Computed values

Calculations on ZrTi5N4O6 in Cm (+0.5% biaxial strain in the (001) plane) with DFT (PBE) yield a hole effective mass (harmonic mean over directions) of 0.874 m_0, an E(ε) − E(0) of 0.557 meV per atom and a mean in-plane stress (negative in compression) of 1.802 GPa.